With r2SCAN meta-GGA, we obtain for the barium zirconium titanium oxide Ba2ZrTiO6 (Fm-3m, no. 225) (remark: doubtful: the cell and its end members may not have kept one structure) an energy of mixing ΔE_mix (reference states: BaTiO3 and BaZrO3, both in space group R3m) of 0.523 meV per atom.